DFT-r2SCAN gives InGaS3(0001) surface in P6_1 (remark: perhaps lowered by a distortion) a surface energy of 0.5 J m-2. the study of doping limits (r2SCAN+rVV10, against HSE06's band edges) predicts that TlInP2 in I-42d has a p-type doping limit above the VBM of -0.03 eV and a CBM energy minus n-type Fermi-level pinning energy of -1.10 eV. DFT-r2SCAN gives Mo3GaSi5 in P3_221 a magnetic moment of 0.0 μB/atom. r2SCAN+rVV10 gives K2ZnSiSe4 in I-42m an enthalpy of formation of -1.0 eV atom⁻¹.